Calculated properties

We ran DFT-r2SCAN on La3Ga2CrO9 (#19) and found that its formation energy is -3.04 eV/atom.

When SrBi2Se4 (#62) is calculated with HSE06 with spin-orbit coupling, the excess of the least direct gap over the band gap by HSE06 with spin-orbit coupling is 0.00 eV and the narrowing of HSE06's band gap by spin-orbit coupling is 0.92 eV.

We ran r2SCAN+U on LiCuNiMn3O8 (#198) and found that its volume is 9.9 Å³/atom.

We ran r2SCAN+rVV10 on Rb2CaHfO4 (#57) and found that its volume is 15.7 Å³/atom.

We ran r2SCAN+U on CoSc2O4 (#62) and found that its shear modulus is 61 GPa and its Young's modulus is 149 GPa.

We ran DFT-r2SCAN on RbTaTeO6 (#91) (elements: metals) and found that its energy of the cheapest swap of two unlike atoms is 0.21 eV.

We ran r2SCAN+rVV10 on ScZr5ZnSb (#5) and found that its bulk modulus is 94 GPa.

We ran DFT-HSE06 on Sr4Bi2O9 (#14) and found that its computed band gap is 2.15 eV.

When a neutral vacancy on the oxygen sublattice in In2VO4(AsO4) (#38) (O-rich) is calculated with B3LYP, the formation energy is 2.07 eV.

We ran r2SCAN+rVV10 on Rb2AgVTe4 (Fddd) and found that its formation energy is -0.69 eV/atom.

When the Cu4AgAu3 (100) surface (#139) is calculated with DFT-r2SCAN, the work function is 4.60 eV.

When YBiSe3 (#160) is calculated with HSE06 with spin-orbit coupling, the excess of the least direct gap over the band gap by HSE06 with spin-orbit coupling is 0.00 eV and the narrowing of HSE06's band gap by spin-orbit coupling is 0.85 eV.

We ran DFT-HSE06 on BiMg2TaO6 (R3) and found that its computed band gap is 3.64 eV.

We ran DFT-HSE06 on ilmenite-type NiMnO3 (R-3) and found that its formation energy is -1.63 eV/atom.

We ran DD-RSH-CAM with r2SCAN's spin-orbit coupling on K8Zn4Ge4O15(O2) (#4) and found that its computed band gap is 7.06 eV.

We ran DFT-r2SCAN on Pb8Fe2O11 (#126) and found that its shear modulus is 15 GPa and its Young's modulus is 39 GPa.

We ran DFT-r2SCAN on the Sc2Hf2ZrSi3 (312) surface (#63) and found that its work function is 3.70 eV.

When PdPt3Sn4S4 (#29) is calculated with r2SCAN+rVV10, the shear modulus is 65 GPa and the Young's modulus is 166 GPa.

When an interstitial hydrogen atom in Cu2HgGeTeSe3 (#8) is calculated with the study of a defect in HSE06 (with r2SCAN+rVV10's lattice and size correction), the formation energy of interstitial H⁺ at the valence-band top, from H2 gas, by HSE06 is 1.17 eV.

When KLuO2 (#166) is calculated with r2SCAN+rVV10, the volume is 15.1 Å³/atom.

When copper(II) gallate (#91) is calculated with DFT-HSE06, the computed least direct gap is 3.50 eV, the density is 6.19 g/cm³ and the energy above competing phases is 17 meV/atom. Measurements on CuGa2O4 (spinel, Fd-3m) find a density of 6.17 g/cm³ (X-ray density).

We ran DFT-HSE06 on K2LuHfO3N (#62) and found that its computed least direct gap is 4.28 eV.

We ran DFT-PBEsol on Heusler Fe2TiSi and found that its formation energy is -0.78 eV/atom.

We ran DFT-r2SCAN on FeCo5Ge3 (#193) and found that its largest atomic moment is 2.84 μB, its magnetisation is 0.50 T, its size of the spin polarisation at Fermi level is 36 % and its lead of parallel spins over the best other order is -21 meV per magnetic atom.

When Zr8AuAl2Pb4N4 (#6) is calculated with DFT-PBEsol, the formation energy is -0.92 eV/atom.

When SrMgSi (#62) is calculated with DFT-r2SCAN, the density is 3.07 g/cm³, the energy above competing phases is 13 meV/atom and the cohesive energy is 3.19 eV/atom.

We ran DFT-r2SCAN on Ir8Pd3Hg3CdGa3Al6 (#99) and found that its computed band gap is 0.00 eV.

When KNaSr2Ir6Si6 (#99) is calculated with r2SCAN+rVV10, the magnetic moment is 0.00 μB/atom.

When the Sc2Al2S2F7 (110) surface (#139) is calculated with DFT-r2SCAN, the work function is 4.55 eV.

We ran DFT-r2SCAN on Ac3AlN (#221) and found that its bulk modulus is 60 GPa.

When interstitial H in MgSc2O4 (Fd-3m) is calculated with the study of a defect (r2SCAN, against HSE06's band edges), the defect's formation energy in mid-gap, under the growth that favours it is 1.12 eV.

We ran DFT-r2SCAN on CrCo31Si15B (#6) (remark: the magnetic order is undecided) and found that its largest atomic moment is 2.14 μB, its magnetisation is 0.63 T, its size of the spin polarisation at Fermi level is 19 % and its lead of parallel spins over the best other order is 1.6 meV per magnetic atom.